First-principles data

We ran r²SCAN on r²SCAN+rVV10 geometries on the reaction Si-H + CH3OH → Si-OCH3 + H2 of one molecule with one Si-H bond in hydrogenated amorphous SiC with 42 atomic percent hydrogen (simulated as Si₄₀C₄₄H₆₀) (at one 1.48 Å bond picked as typical, with the attacked Si bonded to 1 H, 1 C and 2 Si, and the leaving H to 1 Si) (remark: the same calculation in r2SCAN+rVV10 missed its lab check on reaction energies; the glass is a bond-switching model) and found that its ΔEr (free gas + empty glass → reacted glass + free gaseous byproduct, < 0 if favorable) is 0.59 eV.
When the reaction SiH3Cl* → SiH3* + Cl* on Ni/Si-terminated NiSi(111) precovered with 6.9 Cl per nm² (1.16 nm² cell) is calculated with rev-vdW-DF2 (remark: not checked against measurements; the layer rearranges into a higher form than its reference, and a lower one may exist), the reaction energy with each species adsorbed separately is -0.10 eV.
When the reaction Al(C2H5)(dmap)* → Al(dmap)* + C2H5* on Al/Cu-terminated θ-CuAl2(101) (dmap: 1-dimethylamino-2-propoxide) is calculated with optB88-vdW//rev-vdW-DF2 (remark: this method puts whole depositions too far uphill), the reaction energy with each species adsorbed separately is 0.25 eV.
We ran optB88-vdW//rev-vdW-DF2 on the reaction Ni(iPr-amd)2* → Ni(iPr-amd)* + iPr-amd* on Al-terminated NiAl(100) (iPr-amd: N,N'-diisopropylacetamidinate) (remark: this method puts whole depositions too far uphill; an adsorbed state has a lower form, perhaps behind a barrier) and found that its reaction energy with each species adsorbed separately is -5.76 eV.